[optB88-vdW//rev-vdW-DF2] reaction CoCp2* → Co(Cp)* + (Cp)* on Co/Si-terminated CoSi(100) precovered with 14.1 Si per nm², 1.56 nm² surface supercell (remark: the same calculation in rev-vdW-DF2 missed its lab check on clean surfaces' barriers; the clean surface's value is doubtful; DFT didn't follow the whole path; it binds differently on the clean surface): transition-state energy relative to that on the clean surface, both referenced to the gas phase = 0.18 eV
[DFT-PBEsol] rutile TiO2 with 1 Nd for Ti and 1 Ta for Ti in 16 formula units, lowest arrangement found, stress-free, space group Cm, the ideal rutile cell's axes a ≤ b (remark: the same calculation in r2SCAN+rVV10 missed its lab check; the rutile cell is partly reconstructed; the rutile cell can't hold a distortion that may lower it; the cell is polar, so this may be a frozen ferroelectric's response; undoped rutile TiO2 comes out much too soft): soft-mode frequency along the a axis = 81 cm-1, soft-mode frequency ωs in the b direction = 81 cm-1, wavenumber of the soft transverse optical phonon polarised along c = 60 cm-1, fraction of the a-axis ionic permittivity due to the soft mode = 0.38, Δε_soft/ε_ion along b = 0.38, fractional soft-mode contribution to ε_ion along c = 0.44
[PBEsol on HSE06 geometries] cassiterite (tin(IV) oxide), fluorine at the oxygen position complexed with gallium at the tin position (F_O–Ga_Sn), charge +1, spin 1/2, about Cs symmetry, nucleus: O with 1 Ga at 1.97 Å and 2 Sn at 2.09 to 2.10 Å, 2.77 Å from the atom with the most spin, mean of 2 alike: isotropic ¹⁷O hyperfine constant A_iso = -2.35 MHz, uniaxial hyperfine constant b of the oxygen-17 nucleus (A∥ = a + 2b) = -9.36 MHz, CQ(¹⁷O) = 5.71 MHz, net spin within the atom's Voronoi cell = 0.060 electrons
[PBE0-D3(BJ) on r2SCAN+rVV10 geometries] compacted amorphous SiO₂, reaction Si-O + H2 → Si-H + H-O of one molecule with one Si-O bond, attack at the Si of one SiO4 unit, 1.62 Å bond taken as typical, leaving O shared by 2 Si with a bridging angle of 137° (remark: the same calculation in r2SCAN+rVV10 missed its lab check on reaction energies; the glass is a bond-switching model): energy of the product minus that of the free molecule plus the empty glass = 1.97 eV
[PBE0-D3(BJ)/SMD//B3LYP-D4] aqueous-phase Si–N bond breaking by HF in silicon nitride modeled by the Si(NH₂)₂(OH)-NHSiH₃ cluster, no added explicit waters, c(etchant) = 1 mol dm⁻³, via an associative pathway (remark: this method missed its lab check): G(product complex) − G(separated reactants) at 25 °C = -65.8 kJ/mol
[DFT-r2SCAN] diplatinum silicide (I4/mmm, #139), isolated 3.08 nm thick (001) slab, thickness 21 atomic layers, two Si-terminated surfaces, T = 300 K, I ∥ [010] (remark: not checked against measurements): Sharvin conductance per unit width with EF shifted by -0.2 eV = 16.0 G₀/nm, Sharvin conductance per unit width with EF shifted by -0.1 eV = 15.0 G₀/nm, Sharvin conductance per unit width with EF shifted by +0.1 eV = 14.8 G₀/nm, Sharvin conductance per unit width with EF shifted by +0.2 eV = 14.3 G₀/nm
[r2SCAN molecular dynamics] Si(100)-(2×1)-Cl (one per dimer atom) with 6.8 F per nm² in place of Cl, one impact of a neutral 25 eV Ar atom, normal-incidence trajectory, lateral offset 1.31 Å from Si (2.5 Å below top) and 0.63 Å from Si (3.8 Å below top), T = 0 K, depths from the top host atom (positive into the slab) (remark: one trajectory, not a mean): slab KE at t = 1.2 fs = 0.00 eV, slab KE at t = 7.1 fs = 0.00 eV, slab KE at t = 13 fs = 0.01 eV, slab KE at t = 19 fs = 0.10 eV, slab KE at t = 25 fs = 0.41 eV, slab KE at t = 31.2 fs = 0.75 eV
[PBEsol ΔSCF on r2SCAN+rVV10 geometries] (0001)-oriented wurtzite-phase ZnO, surface-hydroxylated to 5.6 bridging OH groups/nm², Cl atom (bonded to 2 Zn of the surface) of reacted Cl2 (split into Cl (on Zn) and Cl (on O and Zn)), at a coverage of 0.92/nm² (remark: its lab check passed, but had no case like this; the slab has an unscreened polarization field; the slab's own field lowers the top's lines by roughly 0.2 eV against the substrate's; other products may be lower): binding energy Eb of the chlorine 2p3/2 level with respect to the vacuum level of the surface without adsorbates (calibrated to one measured line) = 201.54 eV
[rev-vdW-DF2//r2SCAN+rVV10] (2×1)-reconstructed Ge(100) carrying one Br on every dimer atom, etch step (*Ge)2(*GeBr)GeBr + F(g) → (*Ge)2GeBrF + *GeBr• (F• breaking the Ge-Ge dimer bond), surface unit cell of 1.28 nm² (remark: r2SCAN+rVV10 missed its lab check on barriers; a barrierless path may exist; any barrier to the etchant's arrival is left out; its electronic state is in doubt; semilocal DFT tends to lower or remove radicals' barriers; the saddle covers only a later part of the step; the saddle covers only part of the step): reverse activation barrier, Ea,rev = 0.05 eV
[DFT-HSE06] monoclinic zirconium(IV) oxide (P2₁/c, #14), chlorine at the oxygen position complexed with strontium at the zirconium position (Cl_O–Sr_Zr), charge -2, spin 1/2, on the O site with 3 Zr at a mean 2.09 Å, about C1 symmetry, nucleus: Sr with 6 O at 2.28 to 2.52 Å and 1 Cl at 2.74 Å, part of the defect, 3.64 Å from the atom with the most spin (remark: the isotropic part lacks core polarization): isotropic ⁸⁷Sr hyperfine coupling constant = 0.31 MHz, dipolar hyperfine coupling constant T of ⁸⁷Sr (A∥ = a_iso + 2T) = -0.08 MHz
[LAK with a full core hole on r2SCAN geometries] gallium zinc oxide (amorphous, 2 Ga per 1 Zn), O atom (neighbours Ga at 1.87 Å (which has 5 O), Ga at 1.92 Å (3 O), Zn at 1.93 Å (4 O); 3.07 Å from the defect) at an O vacancy (charge 0; the missing O was bonded to 3 Ga; nearest metals Ga at 1.6 Å, Ga at 1.7 Å, Ga at 2.4 Å, Ga at 2.8 Å and Zn at 3.1 Å) (remark: such values missed their lab check; a learned potential made the glass; includes a lasting rearrangement of the glass): ΔE_onset (O K-edge XAS, relative to the same atom without the defect) = -0.43 eV, O K-edge absorption centroid shift relative to the same atom without the defect = 0.08 eV
[ωB97M-V/SMD//B3LYP-D4 with 12 explicit outer waters] [Al(H₂O)₆]³⁺(aq) + C₆H₁₅NO₃(aq) ⇌ [Al(C₆H₁₅NO₃)(H₂O)₅]³⁺(aq) + H₂O, ligand, in any protonation state: triethanolamine (remark: this method missed its lab check; the method's mean absolute error on like measurements is 2.5 log units): log10 K_assoc at T = 25 °C = 7.4, ΔG° of reaction at 25 °C = -42.4 kJ/mol